rhombohedral ordered Sc₀.₇₅Al₀.₂₅N (space group #166) by PBE (remark: doubtful: the gap is so narrow that the bands may be inverted) -> electron effective mass 0.28 m_e
orthorhombic O₆SnTi₂ (space group #21) by PBEsol (remark: doubtful) -> electron effective mass 1.56 m_e
In3GaAlPAs4 (space group Cm) by vdW-DF -> electron effective mass 0.04 m_e
monoclinic CaCdCl₄ (space group #12) by LDA (VWN) -> electron effective mass 0.45 m_e
orthorhombic ordered CsPbBr₁.₅Cl₁.₅ (space group #69) by r2SCAN -> electron effective mass 0.23 m_e
triclinic ordered Mg₀.₃₇₅Zn₀.₆₂₅Se₀.₇₅Te₀.₂₅ (space group #1) by LDA -> electron effective mass 0.12 m_e
monoclinic Cd₅HgS₃SeTe₂ (space group #6) by mBJ -> electron effective mass 0.17 m_e
BaSrZrTiO6 (space group Pmmm) by SCAN -> electron effective mass 0.64 m_e
orthorhombic ordered Ba₀.₅Sr₀.₅HfO₃ (space group #38) by PBEsol -> electron effective mass 0.49 m_e
monoclinic ordered HfSnS₁.₅Se₂.₅ (space group #8) by r²SCAN+D3(BJ) -> electron effective mass 0.76 m_e
S₄Se₂Zr₃, 2D sheet by r2SCAN (remark: doubtful) -> electron effective mass 0.50 m_e
InGaAlN3 (space group Cm) by PBEsol -> electron effective mass 0.16 m_e
monoclinic HfNb₂O₈Sr (space group #8) by PBE (remark: doubtful) -> electron effective mass 1.50 m_e
triclinic ordered In₀.₇₅Al₀.₁₂₅Ga₀.₁₂₅P (space group #1) by WC -> electron effective mass 0.07 m_e
monoclinic BeSTeZn (space group #8) by PBEsol (remark: doubtful) -> electron effective mass 0.37 m_e
Ga3Al2InN6 (space group P31m) by r2SCAN -> electron effective mass 0.22 m_e